r²SCAN gives BP [F-43m] (in shear on (111) along [1-10], other stresses relaxed) a distance between the B-P neighbours that the load stretches most (at 17.5% shear strain) of 2.002 Å, a distance between the B-P neighbours that the load stretches most (at 21% shear strain) of 2.019 Å, a distance between the B-P neighbours that the load stretches most (at 24.5% shear strain) of 2.038 Å, a distance between the B-P neighbours that the load stretches most (at 28% shear strain) of 2.060 Å, a distance between the B-P neighbours that the load stretches most (at 31.5% shear strain) of 2.095 Å and a distance between the B-P neighbours that the load stretches most (at 35% shear strain) of 2.138 Å.